Simulation summary

formula & symmetry & system & functional & remark & result \\
\hline
amorphous In-Ga-Zn oxide (In:Ga:Zn = 2:1:1) & - & O atom (bonded to 3 In and 1 Zn; 3.22 Å from the defect) at an O vacancy (charge 0; the missing O was bonded to 1 In and 2 Ga; nearest metals Ga at 1.6 Å, Ga at 1.6 Å, In at 2.1 Å, Zn at 3.2 Å and In at 3.2 Å) & DFT (r2SCAN) & such values missed their lab check; a learned potential made the glass & ¹⁷O quadrupolar coupling constant C_Q 2.58 MHz; asymmetry parameter of the nuclear quadrupole interaction 0.87 \\
clean Si(001)-2×1, with its top three layers of Ge & - & reaction SiH2Cl2(g) → SiHCl2* + H* (dissociative adsorption) at the two atoms of one dimer (bare Ge and bare Ge), 2.36 nm² cell & transition-state theory on RPBE//r²SCAN+rVV10 & r2SCAN+rVV10 missed its lab check on barriers & decadic logarithm of the rate per available site in 1/s, from the gas phase over the barrier, at 1 Torr and 400 °C -5.8; decadic logarithm of the rate per available site in 1/s, from the gas phase over the barrier, at 1 Torr and 600 °C -4.1; decadic logarithm of the rate per available site in 1/s, from the gas phase over the barrier, at 1 Torr and 800 °C -3.0; decadic logarithm of the rate per available site in 1/s, from the gas phase over the barrier, at 1 Torr and 1000 °C -2.3 \\
monoclinic ZrO$_2$ & - & vacancy–vacancy complex (V$_{\mathrm{O}}$–V$_{\mathrm{O}}$), charge -1, spin 1/2, on the O site with 4 Zr at a mean 2.21 Å and the O site with 4 Zr at a mean 2.21 Å, about Ci symmetry, nucleus: Zr with 5 O at 2.06 to 2.26 Å, with the most spin, mean of 2 alike & hybrid DFT (HSE06) & hardly checked against measurements for such a metal; much of the isotropic part may be the PAW potential's error; the isotropic part is numerically unsure by about 3 MHz; the orbital term is left out, and may be large; the isotropic part lacks core polarization & smallest-magnitude principal value of the ⁹¹Zr hyperfine tensor -3.00 MHz; ⁹¹Zr hyperfine interaction tensor eigenvalue of second-largest magnitude -5.84 MHz; A(⁹¹Zr) principal value (largest in magnitude) 18.7 MHz \\
the reaction cyclo[CH2CH2CH2CHCHCH]* → chd* + H* on Rh(111) & - & chd: 1,3-cyclohexadiene & harmonic transition-state theory on RPBE//rev-vdW-DF2 & - & log₁₀ of the forward rate constant k$_f$ (s⁻¹) at 200 °C 7.1; log₁₀ of the forward rate constant k$_f$ (s⁻¹) at 300 °C 8.1; log₁₀ of the forward rate constant k$_f$ (s⁻¹) at 400 °C 8.9; lg(k$_{rev}$/s⁻¹) at 300 °C, site-normalised, unit coverages 7.1 \\
gas-phase reaction cyclo[CH(CH3)CH2CH2CH2CH2CH2] → cyclo[CH2CH2CH2CH2CH2CH] + CH3 & - & - & rev-vdW-DF2//PBE0-D3(BJ) & - & molar enthalpy of reaction at 298 K 362.0 kJ/mol \\
amorphous In-Ga-Zn oxide (In:Ga:Zn = 3:2:1) & - & O atom (bonded to 3 In; 3.01 Å from the defect) at an O vacancy (charge 0; the missing O was bonded to 2 In and 1 Ga; nearest metals In at 1.7 Å, In at 1.8 Å, Ga at 2.4 Å, In at 3.0 Å and Ga at 3.4 Å) & LAK on r²SCAN geometries & such values missed their lab check; a learned potential made the glass & ¹⁷O quadrupolar coupling constant C_Q -3.56 MHz \\
clean (110) facet of Mo & - & reaction AlEt3 → AlEt2* + Et* (AlEt3 = triethylaluminium) at a full inhibitor layer of (dimethylamino)trimethylsilane (bound by SiMe3(NMe2) → SiC5H14N* + ½ H2; 2.0 per nm²), less one molecule per cell,, lateral cell area 1.54 nm², under 10 Pa of gas & transition-state theory on rev-vdW-DF2//r²SCAN+rVV10 & not checked against measurements; with estimated vibrations & log10 of the forward rate constant from the adsorbed state (s⁻¹) at 250 °C 10.0 \\
ordered Sc$_{0.125}$Al$_{0.875}$N & Cm & molybdenum interstitial defect (Mo$_{\mathrm{i}}$), alloy with an ordered atomic arrangement & DFT (r2SCAN) & the spin is unsure; a lower state may be missing & on-site magnetic moment of Mo in the +3 charge state, integrated over the PAW sphere 2.15 Bohr magnetons; on-site magnetic moment of Mo in the +2 charge state, integrated over the PAW sphere 1.43 Bohr magnetons; on-site magnetic moment of Mo in the +1 charge state, integrated over the PAW sphere 0.73 Bohr magnetons \\
the gas-phase reaction Si(CH3)3(N(CH3)2) + Si(O)(OSiH3)2 → Si(CH3)3(OSi(OSiH3)2(N(CH3)2)) & - & second reactant: a molecular model of a silanone, which is an Si=O; surface modeled: silica & collision theory for hard spheres 5 Å across & not checked against measurements; no saddle was found, and the real rate may be far lower & log10 of an upper limit on the rate constant (cm³ molecule⁻¹ s⁻¹) at 100 °C in the high-pressure limit -9.6; log10 of an upper limit on the rate constant (cm³ molecule⁻¹ s⁻¹) at 200 °C in the high-pressure limit -9.5; log10 of an upper limit on the rate constant (cm³ molecule⁻¹ s⁻¹) at 300 °C in the high-pressure limit -9.5; log10 of an upper limit on the rate constant (cm³ molecule⁻¹ s⁻¹) at 400 °C in the high-pressure limit -9.4 \\
gaseous TiI3 & - & name: titanium triiodide & B2GP-PLYP-D3(BJ)//ωB97X-D3(BJ) & not checked against measurements & AIE 7.66 eV; adiabatic electron affinity (AEA) 2.42 eV \\
the reaction Ir(CH2CHCH2)* → Ir(CH2CCH2)* + H* on Ir(211) & - & - & harmonic transition-state theory on r²SCAN+rVV10//rev-vdW-DF2 & the same calculation in rev-vdW-DF2 missed its lab check on barriers & log₁₀ of the forward rate constant k$_f$ (s⁻¹) at 200 °C 7.2; log₁₀ of the forward rate constant k$_f$ (s⁻¹) at 300 °C 8.2; log₁₀ of the forward rate constant k$_f$ (s⁻¹) at 400 °C 8.9; lg(k$_{rev}$/s⁻¹) at 300 °C, site-normalised, unit coverages 4.7 \\
gas-phase dissociative ionization e⁻ + SiEt3Cl → SiEt3⁺ + Cl + 2 e⁻ & - & - & ωB97M-V//ωB97X-D3(BJ) & not checked against measurements & thermochemical threshold at 0 K 11.03 eV \\